{"formula": "orthorhombic MgCO3", "sg": "Pnma", "case": "(001) face, atoms: as cut", "xc": "band alignment in G0W0 (on r2SCAN's bands)", "ionization energy (G0W0) [eV]": 11.42, "E_vac − E_CBM (G_0W_0) [eV]": 2.81}
{"formula": "monoclinic LiAgZnGeO4", "sg": "Pc", "xc": "the study of doping limits (r2SCAN, against HSE06's band edges)", "p-type Fermi level limit above Ev [eV]": 0.92, "depth of the n-type pinning level below the bottom of the conduction band [eV]": 0.76, "minimum of the electron and hole doping limits [eV]": 0.76}